1. 4H-silicon carbide, magnesium-nitrogen pair (MgSi–NC), 4H polytype, charge 0, spin 1/2, on the hexagonal site of C and the quasi-cubic site of Si, about C1 symmetry, nucleus: C with 3 Si at 1.82 to 1.83 Å and 1 Mg at 2.08 Å, 3.4 Å from the atom with the most spin: PBEsol on HSE06 geometries isotropic ¹³C hyperfine coupling constant 3.91 MHz, dipolar ¹³C hyperfine coupling constant T (A∥ = a_iso + 2T) 4.57 MHz, Voronoi spin population of the atom 0.045 electrons